Calculated properties

[r2SCAN+SOC] Ag5(PO4)Te (space group P4/nmm) (remark: The undoped crystal's own electrons and holes change the coefficient by 10 μV/K or more up to 10¹⁹ per cm³ at 900 K, and the second set's often at heavier doping and lower temperature too. Those values hang on the gap, and on giving electrons and holes the same relaxation time. r2SCAN usually makes a gap too narrow. HSE06 gives these bands a gap of 1.37 eV): number density of carriers of each sign without doping at 600 K = 4.1e+16 per cm³, number density of carriers of each sign without doping at 900 K = 8.5e+17 per cm³
[HSE06 hybrid DFT] cubic Dy₃InC (space group Pm3̄m, #221): number density of carriers of each sign without doping at room temperature = 7.6e+19 per cm³, number density of carriers of each sign without doping at 600 K = 1.1e+20 per cm³, number density of carriers of each sign without doping at 900 K = 1.8e+20 per cm³
[HSE06+SOC] triclinic BaAg₂SnSeS₃ (space group P1, #1): number density of carriers of each sign without doping at 600 K = 1.4e+14 per cm³, number density of carriers of each sign without doping at 900 K = 1.4e+16 per cm³
[r2SCAN+SOC] tetragonal Cu₂MgSiSe₄ (space group I4̄2m, #121): number density of carriers of each sign without doping at 900 K = 2.7e+16 per cm³
[r2SCAN+SOC] La3Au3Sb4 (space group I-43d) (remark: The undoped crystal's own electrons and holes change the coefficient by 10 μV/K or more up to 10¹⁸ per cm³ at 600 K and up to 10¹⁹ at 900 K, and the second set's often at heavier doping and lower temperature too. Those values, of which some even have their sign reversed, hang on the gap, and on giving electrons and holes the same relaxation time. r2SCAN usually makes a gap too narrow. HSE06 gives these bands a gap of 0.77 eV): number density of carriers of each sign without doping at 600 K = 2.4e+17 per cm³, number density of carriers of each sign without doping at 900 K = 4.3e+18 per cm³
[r2SCAN+SOC] tetragonal Ag₆SiO₄(SeO₄) (space group I4₁/amd, #141) (remark: The undoped crystal's own electrons and holes change the coefficient by 10 μV/K or more up to 10²⁰ per cm³ at 300 K, up to 10²⁰ at 600 K and up to 10²¹ at 900 K, and the second set's often at heavier doping and lower temperature too. Those values, of which some even have their sign reversed, hang on the gap, and on giving electrons and holes the same relaxation time. r2SCAN can close a real gap. HSE06 gives these bands a gap of 0.81 eV): number density of carriers of each sign without doping at room temperature = 1.6e+19 per cm³, number density of carriers of each sign without doping at 600 K = 4.8e+19 per cm³, number density of carriers of each sign without doping at 900 K = 1e+20 per cm³
[r2SCAN+SOC] rhombohedral AlSnSe (space group R3̄m, #166) (remark: The undoped crystal's own electrons and holes change the coefficient by 10 μV/K or more up to 10²⁰ per cm³ at 300 K, up to 10²⁰ at 600 K and up to 10²¹ at 900 K, and the second set's often at heavier doping and lower temperature too. Those values, of which some even have their sign reversed, hang on the overlap, and on giving electrons and holes the same relaxation time. r2SCAN can close a real gap. HSE06 gives these bands no gap): number density of carriers of each sign without doping at room temperature = 2.6e+20 per cm³, number density of carriers of each sign without doping at 600 K = 3.2e+20 per cm³, number density of carriers of each sign without doping at 900 K = 4.1e+20 per cm³
[r2SCAN+SOC] tetragonal Hf₂Pd₂InBi (space group I4̄2d, #122) (remark: The undoped crystal's own electrons and holes change the coefficient by 10 μV/K or more up to 10¹⁹ per cm³ at 600 K and up to 10²⁰ at 900 K, and the second set's often at heavier doping and lower temperature too. Those values, of which some even have their sign reversed, hang on the gap, and on giving electrons and holes the same relaxation time. HSE06 gives these bands a gap of 0.46 eV): number density of carriers of each sign without doping at room temperature = 2.9e+16 per cm³, number density of carriers of each sign without doping at 600 K = 3.6e+18 per cm³, number density of carriers of each sign without doping at 900 K = 2.4e+19 per cm³